Calculated properties

formula; space group; system; experimental value; theory; remark; result
TiFeB₂; Pmn2₁, no. 31; -; -; PBE; not the ground state; calculated band gap 0.0 eV
LaB6; Pm-3m; neutral C interstitial, 28-atom cell, La-rich; -; PET-MAD-S 1.6 (machine-learned potential); -; formation energy 3.9 eV
Sb₂InP₃(11-20) surface; P-6m2, no. 187; 9.3 Å thick film; -; PBE; -; work function 4.6 eV
Al₃GaP₄; P-43m, no. 215; -; -; PBE+D3; -; highest zone-centre vibration of the computed cell 438.9 cm⁻¹
indium(I) iodide(001) surface; Cmcm, no. 63; 9.3 Å thick film; -; PBEsol; -; electron affinity 3.6 eV
Zn2SiGeN4; Pc; -; -; PET-OMat-S (machine-learned potential); -; elastic Debye temperature 654.0 K
WMo(100) surface; Cmmm, no. 65; 9.4 Å thick film; -; PBEsol; -; "mean distance to the nearest neighbour 2.642 Å; distance between the film's outermost nuclei 7.585 Å; shortest distance between two atoms 2.608 Å"
RuC₂(100) surface; Pmmn, no. 59; 6.4 Å thick film; -; r2SCAN; -; work function 4.7 eV
zinc-blende indium nitride; -; -; InN (P63mc): Debye temperature 660 K (calorimetric, fit over narrow temperature range, heat capacity Debye fit); PBE; -; "longitudinal speed of sound in a polycrystal 5.352 km/s; transverse speed of sound in a polycrystal 2.789 km/s; elastic Debye temperature 368.0 K"
indium monoselenide; Pnnm, no. 58; point defect Pb_In, 1 of 16 replaced; -; RPBE; doubtful: it includes the strain energy of another functional's geometry; substitution energy 0.6 eV
Si₃C₂Ge(100) surface; Imm2, no. 44; 9.7 Å thick film; -; PBE+D3(BJ); -; electron affinity 4.7 eV
HfTi3S4O4; Cmmm; -; -; WC; -; calculated band gap 0.0 eV
titanium dioxide(010) surface; Pnma, no. 62; 7.5 Å thick film; TiO2 (anatase, I41/amd): ionisation energy 7.3 eV (valence band maximum relative to vacuum); LDA; -; ionization potential 8.0 eV
KAlTe2; I4/mcm; (101) surface, 10.7 Å film; -; HSE06@PBE; -; electron affinity 2.6 eV
HAlO₂(001) surface; Pa-3, no. 205; 7.1 Å thick film; HAlO2 (boehmite, Cmcm): mean surface energy 0.5 J/m²; PBEsol; -; surface energy 1.0 J/m2
HfWN₂; P-6m2, no. 187; neutral point defect V_Hf, 36-site supercell; -; PBE; -; "mean outward shift of the defect site's first shell of neighbours 0.038 Å; largest shift of a host atom 0.050 Å"
ZnCdSn2O6; Cm; -; -; PBE; doubtful; hole mass (harmonic mean over directions) 2.200 m_e
Li3Ga2; R-3m; (0001) surface, 4.6 Å film; -; PBEsol; -; work function 2.8 eV
L12 MnNi₃(111) surface; Pm-3m, no. 221; 4.1 Å thick film; -; PBEsol; doubtful: it includes the strain energy of another functional's geometry; surface energy 2.8 J/m2
InScN2; P3m1; (11-20) surface, 3.5 Å film; -; PBEsol; -; ionization potential 4.5 eV
Hf₂ZrS₆; C2/m, no. 12; -; -; PBE+D3(BJ); -; volume 22 Å³/atom
Al₄P₃As; Amm2, no. 38; neutral point defect V_As, in-plane strain: -1% biaxial, plane: (001), cell size: 32 atoms, μ_i = μ_i(pure element); -; revPBE; doubtful: it includes the strain energy of another functional's geometry; formation energy 3.5 eV
Pd₂In₂Bi; P3m1, no. 156; point defect Pb_In (site 4 of 4), 25% Pb-doped; -; r2SCAN; -; density of states within about 0.4 eV of the Fermi level 0.423 states/eV per atom
In2Te3; R-3m; sheet, 3 layers; -; PBE+D3(BJ); -; density of states within about 0.2 eV of the Fermi level 0.328 states/eV per atom
KAgBr₂(10-10) surface; P-3m1, no. 164; 11.0 Å thick film; -; HSE06@PBE; -; ionization potential 6.4 eV
Cu₂Al₃; R-3m, no. 166; point defect Au_Cu, 12.5% Au-doped; -; PBE; -; density of states within about 0.4 eV of the Fermi level 0.323 states/eV per atom
silicon phosphide; -; atomically thin sheet; -; revPBE; -; electron affinity 3.8 eV
CdSn₂Te₃; P-3m1, no. 164; -; -; PBE; doubtful; density of states within about 0.4 eV of the Fermi level 0.221 states/eV per atom
2H-CuInO2; P63/mmc; -; -; HSEsol; -; "calculated widest gap near the Fermi level 1.753 eV; calculated gap between filled and empty levels 1.753 eV"
Ge₃Si; R3m, no. 160; neutral point defect Siᵢ, 28-site supercell; -; PBEsol; doubtful: the result may have an error that comes from the set-up or the analysis; largest shift of a host atom 2.344 Å
WRuO₄(100) surface; Cmmm, no. 65; 6.8 Å thick film; -; PBE; -; "mean distance to the nearest neighbour 1.906 Å; distance between the film's outermost nuclei 6.732 Å; shortest distance between two atoms 1.796 Å"
MnP-type nickel monosilicide(001) surface; -; 14.1 Å thick film; -; LDA; -; density of states within about 0.2 eV of the Fermi level 0.425 states/eV per atom